Computed values

According to MACE-MPA-0+D3(BJ) (machine-learned potential), Sr2AuBiO6 (space group No. 12) (+0.8% biaxial strain in the (010) plane) has an E_strain of 0.844 meV per atom and an average in-plane stress (tensile positive) of 1.089 GPa.

At the AM05 level, Ir2NiCoAl4 (space group No. 65) shows an atomic volume of 12.4 Å³ per atom.

According to r2SCAN+D3(BJ), Hg2Te2Se3S (space group No. 8) has a ΔHf of -0.13 eV atom⁻¹.

At the LDA level, SnIn2Te4 (space group No. 166) (remark: without LO-TO splitting) shows an ω_max(Γ) of 153 cm⁻¹.

According to PBEsol, Rb2HfCl2I4 (space group No. 12) (+1% uniaxial strain along [100], other dimensions held) has an E_strain of 0.250 meV per atom and a σ_uniaxial (tensile > 0) of 0.217 GPa.

At the MACE-MPA-0+D3(BJ) (machine-learned potential) level, Bi2S2Se (space group No. 160) (remark: without LO-TO splitting) shows an ω_max(Γ) of 265 cm⁻¹.

According to r2SCAN, YCuAg (space group No. 63) has a ΔHf of -0.25 eV atom⁻¹.

According to PBEsol, BaAgZnGa2 (space group No. 119) (remark: without LO-TO splitting) has an ω_max(Γ) of 172 cm⁻¹.

According to PBEsol, Tl2HgTe2 (space group No. 11) has a DOS near EF (about ±0.2 eV) of 0.441 states/eV per atom.

At the r2SCAN+rVV10 level, RuRhCdSn (space group No. 216) shows a DOS near EF (about ±0.2 eV) of 0.329 states/eV per atom and an average Fermi velocity of 7.048 10⁵ m/s.

According to HSE06, InGaNSb (space group Pmn21) has a DOS near EF (about ±0.2 eV) of 0.104 states/eV per atom.

According to SevenNet-0 (machine-learned potential), Mn3Pb (space group No. 194) has an atomic volume of 16.9 Å³ per atom.